Simulation summary

a (110)-oriented intermetallic V3PdCu surface (I4mm, #107) (thickness t = 6.4 Å) was studied in PBEsol, where its surface energy equals 2.39 J/m2.
the barium indium bismuth antimonide Ba3In2Bi2Sb2 (Cm, #8) was studied in PBEsol, where its density of states within about 0.4 eV of the Fermi level equals 0.287 states/eV per atom and its energy of mixing from Ba3In2Bi4 and Ba3In2Sb4 in the C2/m structure equals 2.553 meV/atom.